Computed values

clean W(110) surface, (diisopropylamino)silane adsorbed on a full inhibitor layer of aniline (bound by aniline → C6H6N* + ½ H2; 2.7 per nm²), lateral cell area: 1.48 nm² | transition-state theory on optB88-vdW//r2SCAN+rVV10 (remark: not checked against measurements; the inhibitors move aside, over an unknown barrier; with estimated vibrations) | Arrhenius activation energy of molecular desorption (250 °C) 1.49 eV | log10 of the rate constant of molecular desorption in s⁻¹ (150 °C) 0.9 | log10 of the rate constant of molecular desorption in s⁻¹ (250 °C) 4.4 | log10 of the rate constant of molecular desorption in s⁻¹ (350 °C) 6.7
bare TiN(100) surface, tricarbonyl(trimethylenemethane)ruthenium adsorbed on a full inhibitor layer of CF3C2H4SH (bound by CF3C2H4SH → C3H4SF3* + ½ H2; 5.6 per nm²), less one molecule per cell,, lateral cell area: 1.78 nm² | transition-state theory on r2SCAN+rVV10 (remark: not checked against measurements; its electronic state is in doubt; with estimated vibrations) | Arrhenius activation energy of molecular desorption (250 °C) 0.53 eV | log10 of the prefactor of molecular desorption in s⁻¹ (250 °C) 17.6 | log10 of the rate constant of molecular desorption in s⁻¹ (150 °C) 11.3 | log10 of the rate constant of molecular desorption in s⁻¹ (250 °C) 12.5
aminated monoclinic HfO2(001), with 3.8 bridging NH2 and 3.8 bridging OH per nm², HfCl4 adsorbed on a full inhibitor layer of butanethiol (bound by BuSH + NH2* → C4H9S* + NH3; 3.8 per nm²), less one molecule per cell,, 1.06 nm² cell | transition-state theory on ωB97M-V//r2SCAN+rVV10 (remark: not checked against measurements; the slab has a lower form; with estimated vibrations) | Arrhenius activation energy of molecular desorption (250 °C) 2.38 eV | log10 of the rate constant of molecular desorption in s⁻¹ (150 °C) -10.5 | log10 of the rate constant of molecular desorption in s⁻¹ (250 °C) -5.1 | log10 of the rate constant of molecular desorption in s⁻¹ (350 °C) -1.4
clean Ru(10-10) surface, MoO2Cl2 adsorbed on a full inhibitor layer of aniline (bound by aniline → C6H6N* + ½ H2; 3.3 per nm²), less one molecule per cell,, lateral cell area: 0.92 nm² | transition-state theory on optB88-vdW//r2SCAN+rVV10 (remark: not checked against measurements; its electronic state is in doubt; r2SCAN+rVV10's magnetism here may be an artefact; with estimated vibrations) | Arrhenius activation energy of molecular desorption (400 °C) 2.06 eV | log10 of the rate constant of molecular desorption in s⁻¹ (250 °C) -2.6 | log10 of the rate constant of molecular desorption in s⁻¹ (400 °C) 1.9 | log10 of the rate constant of molecular desorption in s⁻¹ (550 °C) 4.7
(101) face of α-cristobalite (SiO2) bearing 4.9 OCH3 groups per square nanometer, RuO4 adsorbed, lateral cell area: 1.63 nm² | transition-state theory on ωB97M-V//r2SCAN+rVV10 (remark: not checked against measurements) | Arrhenius activation energy of molecular desorption (250 °C) 0.36 eV | log10 of the rate constant of molecular desorption in s⁻¹ (150 °C) 11.1 | log10 of the rate constant of molecular desorption in s⁻¹ (250 °C) 11.9 | log10 of the rate constant of molecular desorption in s⁻¹ (350 °C) 12.5 | log10 of the rate constant of molecular desorption in s⁻¹ (450 °C) 12.9